Simulation summary

[evGW0@r²SCAN] Ba3STe2 in P-3m1, #164: calculated electronic band gap = 2.97 eV
[PBEsol] Pb2Ge2S3Se in R-3m, #166: calculated electronic band gap = 0.00 eV
[PBEsol] Zn6Te5O in Pm, #6: calculated electronic band gap = 0.00 eV
[PBEsol] BaZrO3 (BZO) in I4/mcm, #140, +3% shear, axes [110] and [001]: calculated electronic band gap = 3.19 eV [experimental value: unstrained BaZrO3 (cubic perovskite, Pm-3m): band gap = 5.3 eV]